Computed values

LaRh2O6 [P-31m], ε_biax = +2.4% in the (10-10) plane by GGA-PBEsol -> magnetic moment 0.30 Bohr magnetons per atom
ZnSiSbP [I2_12_12_1], using the ZnSiSbAs cell parameters by r2SCAN0 -> calculated E_gap 1.88 eV
Ca2MnO3 [Immm] by HSE -> calculated E_gap 4.26 eV
B2 RhAl [Pm-3m], ε_biax = +1% in the (110) plane by GGA-PBEsol -> average DOS within approximately ±0.2 eV of the Fermi level 0.323 states/eV per atom, avg. Fermi velocity v_F 5.121 10⁵ m/s, energy difference ΔE with respect to the unstrained lattice 2.881 meV/atom, avg. in-plane stress (+ = tension) 3.544 GPa
coesite (SiO2) [C2/c], ε_biax = +1.6% in the (010) plane by non-SCC DFTB (tight binding) -> energy difference ΔE with respect to the unstrained lattice 4.292 meV/atom, avg. in-plane stress (+ = tension) 3.879 GPa
MgCuNiIn [F-43m] by PET-OMat-S (machine-learned potential) -> ΔE_f -0.15 eV per atom
CH3Cl [Cmc2_1], at 4.5 gigapascals by vdW-DF3-opt2 -> average volume per atom 9.0 Å3/atom
Ti2Co3Ni2Al3 [P4mm], using the Ti2Ru3Ni2Al3 cell parameters by GGA-PBEsol -> average DOS within approximately ±0.2 eV of the Fermi level 0.756 states/eV per atom, electron spin polarization in an energy window around E_F 18.02 %, highest spin moment of any atom 1.043 Bohr magnetons
V5Pd2 [I4/mmm] by mBEEF (remark: doubtful: it includes the strain energy of another functional's geometry) -> ΔE_f -0.19 eV per atom
ZnInAlTe4 [I-4] by PET-OMAD-S (machine-learned potential) -> bulk modulus B_0 29 GPa
Hf4BP3 [Pm-3m], at 4.5 gigapascals by HSE12s -> calculated E_gap 0.00 eV
Pb5SnS5Se [Pm] by GGA-PBEsol -> ΔE_f -0.53 eV per atom
NbNi2 [P6_3/mmc] by BEEF-vdW -> calculated E_gap 0.00 eV
FeNi2Al3 [P4/mmm] by PET-OMat-S (machine-learned potential) -> ΔE_f -0.56 eV per atom
WTiMo2Te8 [Imm2] by r2SCAN+rVV10 -> average DOS within approximately ±0.4 eV of the Fermi level 0.393 states/eV per atom
BaCuZn2 [Cmcm], under biaxial strain of +3% in the (100) plane, other dimensions fixed by r²SCAN (remark: doubtful: the average over energy may be far from the value at the Fermi level itself, and can even change the other way) -> average DOS within approximately ±0.2 eV of the Fermi level 0.445 states/eV per atom
BiAlBr6 [R-3] by DD-r2SCANH -> energy at which optical absorption first reaches 10 per micrometre 4.033 eV, reflectance (589 nm) 15.69 %, real part of the complex refractive index at 589 nm 2.312, Im(ñ) at 589 nm 0.000, real part of the complex refractive index at 193 nm 1.270, Im(ñ) at 193 nm 1.343
Ba5Sn [P4/mmm] by GGA-PBEsol -> lowest zone-center optical phonon frequency (negative if imaginary) 27.55 1/cm
Mg3HgZn2S6 [P1], Cm order with 33% unlike pairs by GGA-PBEsol -> average volume per atom 21.8 Å3/atom
Zr2MnFeIr2Al2 [P-4m2] by r2SCAN+rVV10 (remark: doubtful; without LO-TO splitting) -> highest Γ-point phonon frequency 317 1/cm
Hf6GaN [R-3] by GGA-PBEsol -> average volume per atom 18.4 Å3/atom
BaBi2 [Cmcm] by GGA-PBEsol (remark: without LO-TO splitting) -> highest Γ-point phonon frequency 116 1/cm
ZrHf2SeS5 [Cm] by DFT-LDA (remark: doubtful: it includes the strain energy of another functional's geometry) -> ΔE_f -1.63 eV per atom
KMgBiI6 [P312] by HSE -> calculated direct band gap 3.624 eV, hole conductivity effective mass (directional harmonic mean) 2.702 m₀
Mn2P2O7 [P2_1/c] by MS1 -> magnetic moment 0.91 Bohr magnetons per atom
CI3F [Pnma], at 6 GPa by rVV10 -> calculated E_gap 1.35 eV
HfZr3SiO10 [R3m] by GGA-PBEsol -> ΔE_f -3.17 eV per atom
MgZr4In5 [P4/mmm] by HSE (remark: doubtful: it includes the strain energy of another functional's geometry) -> ΔE_f -0.34 eV per atom
TaS2, sheet by r²SCAN (remark: without LO-TO splitting) -> highest Γ-point phonon frequency 374 1/cm
BeMg2Te3 [Cmc2_1] by GGA-PBEsol -> aggregate compressional wave velocity V_P 3.953 km s⁻¹, polycrystalline transverse sound velocity 1.992 km s⁻¹, θ_D from elastic constants 216.0 K
LiAgScAlSe4 [Aem2] by PET-MAD-S 1.6 (machine-learned potential) -> polycrystalline transverse sound velocity 1.563 km s⁻¹, θ_D from elastic constants 178.5 K
Hg2Be2SeTe3 [P3m1], +2.4% biaxial strain in the (10-10) plane, other dimensions held by GGA-PBEsol -> energy difference ΔE with respect to the unstrained lattice 11.32 meV/atom, avg. in-plane stress (+ = tension) 2.711 GPa